Computed values

a-HfO₂ (6.7 OH/nm²), reaction O-H* + HfCpCl3 → O-HfCl3* + CpH (HfCpCl3 = trichloro(cyclopentadienyl)hafnium) at a full inhibitor layer of aniline (bound by aniline + OH* → C6H6N* + H2O; 4.2 per nm²), less one molecule per cell,, 1.19 nm² supercell; ωB97M-V//r2SCAN+rVV10 (remark: not checked against measurements; one patch of a glass that a learned potential made); apparent activation energy relative to the separated reactants: 0.59 eV; activation energy E_a referenced to the adsorbed state: 1.54 eV; ΔE_TS, inhibited minus uninhibited surface, each at its best site: 1.72 eV; final-state energy with products adsorbed, relative to reactants at infinite separation: -0.13 eV; energy of the separated products relative to the separated reactants: 0.48 eV
hydroxylated α-cristobalite SiO₂(101) (4.9 single silanols/nm²), reaction O-H* + Ru(tmm)(CO)3 → O-Ru(CO)3(tmm·H)* (Ru(tmm)(CO)3 = tricarbonyl(trimethylenemethane)ruthenium) at a full inhibitor layer of (dimethylamino)trimethylsilane (bound by SiMe3(NMe2) + H* → SiC3H9* + C2H7N; 2.5 per nm²), 1.63 nm² supercell; optB88-vdW//r2SCAN+rVV10 (remark: not checked against measurements); final-state energy with products adsorbed, relative to reactants at infinite separation: 0.77 eV
clean TiN(100), MoO2Cl2 adsorbed on a full inhibitor layer of pyrrole (bound by pyrrole → C4H4N* + ½ H2; 3.9 per nm²), less one molecule per cell,, 1.78 nm² supercell; transition-state theory on r2SCAN+rVV10 (remark: not checked against measurements; with estimated vibrations); activation energy of non-dissociative desorption at 400 °C (Arrhenius): 3.68 eV; log10 of the first-order rate constant for molecular desorption in s⁻¹ at 250 °C: -16.3; log10 of the first-order rate constant for molecular desorption in s⁻¹ at 400 °C: -8.4; log10 of the first-order rate constant for molecular desorption in s⁻¹ at 550 °C: -3.4
bare Ru(0001), reaction Co(iPr-amd)2 → C16H33CoN4* + H* (by C-H scission; Co(iPr-amd)2 = bis(N,N'-diisopropylacetamidinato)cobalt), 1.57 nm² cell; r2SCAN+rVV10 (remark: not checked against measurements); reaction energy from the separated reactants to the adsorbed products, with the surface annealed: -4.62 eV
bare copper(111), (benzene)(1,3-cyclohexadiene)ruthenium adsorbed, 0.88 nm² supercell; r2SCAN+rVV10; difference in cell dipole moment, after minus before adsorption (positive if its positive end points outward): 0.42 e Å; ΔWF upon adsorption: -0.85 eV; zero-point correction to the adsorption energy, ΔE_ZPE: -0.01 eV; molar entropy of adsorption (harmonic) at 250 °C and 1 bar: -174 J/(mol K)
bare tungsten(110), reaction HfCl4 → HfCl3* + Cl* at a full inhibitor layer of octylphosphonic acid (bound by OctPO3H2 → PC8H18O3* + ½ H2; 5.4 per nm²), 1.48 nm² supercell; optB88-vdW//r2SCAN+rVV10 (remark: not checked against measurements; a higher saddle may lie on the way; from a constrained structure, not a true saddle; includes a rearrangement of the surface; the inhibitors move aside, over an unknown barrier); apparent activation energy relative to the separated reactants: 1.93 eV; activation energy E_a referenced to the adsorbed state: 2.58 eV; ΔE_TS, inhibited minus uninhibited surface, each at its best site: 4.37 eV